First-principles data

Ga2UCl6 (space group P21/c); r2SCAN+U; local magnetic moment on U 1.87 Bohr magnetons
Ca2La3Bi3 (space group P63/mcm); r2SCAN+rVV10; local magnetic moment on Ca 0.13 Bohr magnetons; local magnetic moment on La 0.18 Bohr magnetons; local magnetic moment on Bi -0.04 Bohr magnetons
K2U3SnS8 (space group R3m); r2SCAN+rVV10; local magnetic moment on U 1.89 Bohr magnetons
Sr2PbMnO6 (space group P21/c); r2SCAN+U; local magnetic moment on Mn 2.68 Bohr magnetons
PaRb2Br2Cl4 (space group I4/mmm, no. 139); r2SCAN+rVV10; local magnetic moment on Pa 0.91 Bohr magnetons
CrMn6Ga3 (space group P21/m); r2SCAN; local magnetic moment on Cr -3.10 Bohr magnetons
Ti-Fe-Zn compound Ti3Fe4Zn (space group P4/mmm, no. 123); r2SCAN; local magnetic moment on Zn -0.08 Bohr magnetons
zirconium manganese germanide (Zr4Mn7Ge6) (space group Im-3m, no. 229); r2SCAN; local magnetic moment on Zr -0.25 Bohr magnetons; local magnetic moment on Ge -0.05 Bohr magnetons
sodium indium uranium chloride (NaIn2UCl6) (space group R3, no. 146); r2SCAN+U; local magnetic moment on U 2.71 Bohr magnetons
titanium vanadium arsenide (Ti3V2As3) (space group P63/mcm, no. 193); r2SCAN; local magnetic moment on Ti 0.22 Bohr magnetons; local magnetic moment on V -0.18 Bohr magnetons
Mg-Zr-Cu compound MgZr3Cu4 (space group I4/mmm, no. 139); r2SCAN; local magnetic moment on Cu 0.05 Bohr magnetons
sodium neptunium chloride (Na3NpCl6) (space group R-3, no. 148); r2SCAN+U; local magnetic moment on Np 3.71 Bohr magnetons
Na2CuSiS4 (space group I-4); r2SCAN; local magnetic moment on Cu 0.42 Bohr magnetons; local magnetic moment on S 0.08 Bohr magnetons
iron zinc germanide (Fe9ZnGe2) (space group I4/mmm, no. 139); r2SCAN; local magnetic moment on Zn -0.08 Bohr magnetons; local magnetic moment on Ge -0.08 Bohr magnetons
rubidium neptunium zirconium selenide (Rb3Np3ZrSe8) (space group R-3m, no. 166); r2SCAN+rVV10; local magnetic moment on Np 3.72 Bohr magnetons; local magnetic moment on Zr 0.08 Bohr magnetons
Zr-Ni-Zn compound Zr2NiZn3 (space group P63/mmc, no. 194); r2SCAN; local magnetic moment on Zr 0.61 Bohr magnetons; local magnetic moment on Ni 0.05 Bohr magnetons
potassium plutonium titanium telluride (K4Pu3TiTe8) (space group R-3m, no. 166); r2SCAN+rVV10; local magnetic moment on Pu 4.98 Bohr magnetons; local magnetic moment on Ti 0.99 Bohr magnetons
Ti2Ce2O7 pyrochlore; r2SCAN+U; local magnetic moment on Ce 0.91 Bohr magnetons
Hf-Fe-Ru compound Hf3FeRu4 (space group P4/mmm, no. 123); r2SCAN; local magnetic moment on Fe 3.47 Bohr magnetons
titanium cobalt silicide (TiCo4Si2) (space group P42/mnm, no. 136); r2SCAN; local magnetic moment on Ti 0.34 Bohr magnetons; local magnetic moment on Co 1.54 Bohr magnetons; local magnetic moment on Si -0.04 Bohr magnetons
Rb4AmF10 (space group C2/m); r2SCAN; local magnetic moment on Am 3.81 Bohr magnetons
RbFeRuCl6 (space group C2); r2SCAN+U+rVV10; local magnetic moment on Fe 3.62 Bohr magnetons; local magnetic moment on Ru 0.72 Bohr magnetons
V-Cr-Ir compound V14CrIr (space group Cmmm, no. 65); r2SCAN; local magnetic moment on Cr -1.06 Bohr magnetons; local magnetic moment on Ir -0.09 Bohr magnetons
barium niobium fluoride (BaNbF6) (space group R-3m, no. 166); r2SCAN; local magnetic moment on Nb 0.49 Bohr magnetons